{"compound": "Ca2ZrS4(111)", "space_group": "Pbam", "system": "terminated by 2 S, with Ca beneath", "method": "DFT (r2SCAN)", "specific surface energy [J/m^2]": 0.59}
{"compound": "ZrTi2C2(01-12)", "space_group": "R-3m", "system": "Ti-terminated, with C beneath", "method": "DFT (r2SCAN)", "specific surface energy [J/m^2]": 2.33}
{"compound": "ZrCuGa", "space_group": "P63/mmc", "system": "(10-10) surface, ending in CuGa over 2 Zr", "method": "DFT (r2SCAN)", "specific surface energy [J/m^2]": 2.11}
{"compound": "Ti5RhSb2(101)", "space_group": "I4/mcm", "system": "terminated by a half layer of TiRh, with Ti beneath", "method": "DFT (r2SCAN)", "specific surface energy [J/m^2]": 1.58}
{"compound": "Ag3BiS3(11-20)", "space_group": "R3c", "system": "Ag-terminated, with AgS2 beneath", "method": "DFT (r2SCAN)", "specific surface energy [J/m^2]": 0.36}
{"compound": "Ca3LaIr(001)", "space_group": "C2/m", "system": "Ca-terminated, with La beneath", "method": "DFT (r2SCAN)", "specific surface energy [J/m^2]": 0.43}
{"compound": "Bi3InO6", "space_group": "R-3", "system": "(21-34) surface, ending in O over O and Bi2O", "method": "DFT (r2SCAN)", "specific surface energy [J/m^2]": 0.49}
{"compound": "ScFe4Al", "space_group": "F-43m", "system": "(110) surface, ending in half a plane of Fe over ScFe2Al", "method": "DFT (r2SCAN)", "specific surface energy [J/m^2]": 1.98}
{"compound": "alpha-silver antimony disulfide(101)", "space_group": "C2/c", "system": "terminated by a half layer of Ag, with S beneath", "method": "DFT (r2SCAN)", "specific surface energy [J/m^2]": 0.24}
{"compound": "cubic SrTiO3", "space_group": "Pm-3m", "system": "(110) surface, ending in half a plane of O over SrTiO", "method": "DFT (r2SCAN)", "specific surface energy [J/m^2]": 1.26}
{"compound": "SrTi(BO3)2(10-14)", "space_group": "R-3", "system": "O-terminated, with O and B beneath", "method": "DFT (r2SCAN)", "specific surface energy [J/m^2]": 0.73}
{"compound": "Bi2Te2O7(11-1)", "space_group": "C2/m", "system": "BiO2-terminated, with Te beneath", "method": "DFT (r2SCAN)", "specific surface energy [J/m^2]": 0.15}